| formula | space group | system | method | remark | result |
|---|---|---|---|---|---|
| CsHO | Pnma | (100) surface, 6.6 Å film | HISS+SOC | doubtful: it includes the strain energy of another functional's geometry | surface formation energy 0.16 J m-2 |
| Cs2Al2As2O9 | P-1 | arsenic-site germanium (Ge_As), on 1 of 4 sublattice sites | HSE03 | - | theoretical widest band gap in the vicinity of the Fermi level 3.224 eV; theoretical energy gap between occupied and unoccupied states 2.303 eV; total magnetization of the cell 1 μ_B; maximum spin magnetic moment on a single atom 0.792 μ_B |
| Ga3TeSeS | - | gallium-site aluminum (Al_Ga) (next to 1 Ga, 1 S and 2 Te) in a sheet, Al doping level: 5.56% | HISS | doubtful: the k-mesh, or the interpolation on it, may be too coarse | CBM depth below vacuum 3.33 eV |
| Mg3Au12In | P4/mmm | neutral vacant gold site (Va_Au) (site 5 of 5), 32-atom supercell | DFT (r2SCAN) | - | average nearest-neighbor outward relaxation at the defect site -0.052 Å; maximum atomic displacement in the host lattice 0.136 Å |
| K6CuSi2O8 | P-1 | oxygen-site fluorine (F_O) (site 4 of 4), on 1 of 16 sublattice sites | DFT (PBEsol) | - | substitution energy -0.71 eV |
| Cs4Ca4AsPSb2 | I4mm | - | hybrid DFT (HSE06) | - | ΔEf -0.91 eV per atom |
| Ag3VS3Se | R3m | neutral silver self-interstitial (Ag_i), 32-atom supercell | DD-RSH-CAM | - | theoretical energy gap between occupied and unoccupied states 2.134 eV; total magnetization of the cell 1 μ_B; maximum spin magnetic moment on a single atom 1.087 μ_B |
| MgZr2Au3 | P4/mmm | (101) surface plane, 11.9 Å thick film | vdW-DF3-opt2 | - | theoretical band-gap energy 0.00 eV |